{"compound": "otherwise H-passivated Si(001)-2×1 surface", "system": "reaction Si2H6(g) → SiH3* + SiH3* (dissociative adsorption) at the two atoms of one dimer (bare Si and bare Si), 2.36 nm² cell", "method": "r²SCAN+rVV10", "remark": "not checked against measurements", "adsorption energy before reaction (negative if bound) [eV]": -0.46, "reaction energy (from the separated reactants to the product) [eV]": -2.69}
{"compound": "hydroxylated α-cristobalite SiO₂(101) with 4.9 single silanols per nm²", "system": "reaction O-H* + SiMe3(NEt2) → O-SiMe3* + HNEt2 (first ligand exchange), 1.63 nm² cell", "method": "ωB97M-V//r²SCAN+rVV10 with a CCSD(T) cluster correction", "remark": "not checked against measurements", "adsorption energy before reaction (negative if bound) [eV]": -0.99, "reaction energy (from the separated reactants to the separated products) [eV]": -1.06, "reaction energy (from the separated reactants to the adsorbed products, before desorption) [eV]": -1.49, "desorption energy of the gaseous product [eV]": 0.43}
{"compound": "Si0.5Ge0.5(100)-(2×1), with one Cl on each dimer atom", "system": "etch step (*Ge)(*GeCl)(*Si)SiCl + HCl(g) → (*GeCl)(*Si)SiCl2 + *GeH (HCl breaking the Si-Ge back bond), 1.22 nm² cell", "method": "r²SCAN+rVV10", "remark": "not checked against measurements; one random arrangement of the alloy", "adsorption energy before reaction (negative if bound) [eV]": -0.17, "reaction energy (from the separated reactants to the product) [eV]": 0.20}
{"compound": "hydroxylated α-Al2O3(0001), with 15.3 bridging OH per nm²", "system": "reaction O-H* + AlEt3 → O-AlEt2* + C2H6 (first ligand exchange), 1.37 nm² cell", "method": "ωB97M-V//r²SCAN+rVV10", "remark": "not checked against measurements", "adsorption energy before reaction (negative if bound) [eV]": -1.85, "reaction energy (from the separated reactants to the separated products) [eV]": -2.36, "reaction energy (from the separated reactants to the separated products, at the best site found) [eV]": -2.78, "reaction energy (from the separated reactants to the adsorbed products, before desorption) [eV]": -2.69, "desorption energy of the gaseous product [eV]": 0.33}